DFT results

formula; space group; method; mean distance between the platinum site and the 6 closest atoms [angstrom]
Pt2Re2Se7Te; Pm; PBE+D3(BJ); 2.553
PtGe3Se2Te2; C2/m; DFT-PBEsol; 2.660